Calculated properties

DFT-PBEsol gives Ba<sub>2</sub>CaSe<sub>3</sub> (No. 164) a static dielectric constant ε<sub>0</sub> of 13.4.
DFT-PBEsol predicts that K2PdSe2 (Cmc21) has a static dielectric constant ε<sub>0</sub> of 10.2.
DFT-PBEsol predicts that NaK<sub>3</sub>S<sub>2</sub> (No. 115) has a static dielectric constant ε<sub>0</sub> of 7.4.
DFT-r2SCAN gives KCdBiCl<sub>6</sub> (No. 149) a static dielectric constant ε<sub>0</sub> of 8.5.
DFT-PBEsol gives Zn<sub>2</sub>Si<sub>2</sub>P<sub>2</sub>SbAs (No. 1) (remark: doubtful) a static dielectric constant ε<sub>0</sub> of 14.7.
DFT-PBEsol gives Y<sub>2</sub>SnS<sub>4</sub> (No. 12) a static dielectric constant ε<sub>0</sub> of 33.5.
DFT-PBEsol predicts that HgGa<sub>2</sub>SeTe<sub>3</sub> (No. 1) (remark: doubtful) has a static dielectric constant ε<sub>0</sub> of 15.4.
DFT-PBEsol gives LiIBr₂ (C2/m) (remark: doubtful) a static dielectric constant ε<sub>0</sub> of 12.4.